First-principles data

PbS(110)/Cu2HgSiTe4(110) heterojunction, lattice match 3 / r2SCAN+rVV10 with HSE06 band edges / hole barrier from PbS into Cu2HgSiTe4: 0.412 eV / electron barrier from Cu2HgSiTe4 into PbS: 0.162 eV